At the HISS level, LiFeBr4 (space group I-4) shows a θ$_D$^el of 92.43 K.
At the PBEsol level, Sc$_4$As$_3$Te (space group Cmmm) shows a θ$_D$^el of 389.8 K.
Experiment gives GeO2 (rutile, P42/mnm) a Debye temperature of 773.3 K (293 K, from elastic constants, Hill average of single-crystal elastic constants, ultrasonic pulse). At the r²SCAN level, GeO2 (space group Ama2) shows a θ$_D$^el of 322.3 K.
At the r²SCAN level, HfPbO$_3$ (space group P2$_1$/m) shows a θ$_D$^el of 313.0 K.
At the PET-OMat-S (machine-learned potential) level, Ba2Sr3LaCa6 (space group I4mm) shows a θ$_D$^el of 155.3 K.
At the Stillinger-Weber (force field) level, Zn$_6$Te$_5$Se (space group Cm) shows a θ$_D$^el of 228.2 K.
According to N12, ZnHgBe₂Te₄ (space group No. 25) has a θ$_D$^el of 229.0 K.
At the PBEsol level, AgCuBa$_2$ (space group R3m) shows a θ$_D$^el of 127.7 K.
At the PBEsol level, B27 TiSi shows a θ$_D$^el of 664.7 K.
According to HSE06, PdTiSi (space group P-6m2) has a θ$_D$^el of 451.4 K.
At the PBEsol level, SrAgO2 (space group P4/mmm) shows a θ$_D$^el of 390.1 K.
At the r²SCAN level, AlZrSc (space group I4mm) shows a θ$_D$^el of 381.9 K.
At the PBEsol level, GaNaGeSe$_4$ (space group I-4) shows a θ$_D$^el of 152.3 K.
According to PET-OMAD-S (machine-learned potential), Pt2CuAl (space group I4/mmm) has a θ$_D$^el of 322.0 K.
At the PBEsol level, VTi$_3$CN$_3$ (space group Pmm2) shows a θ$_D$^el of 952.3 K.
At the PBEsol level, RuNbVTa (space group P4mm) shows a θ$_D$^el of 364.3 K.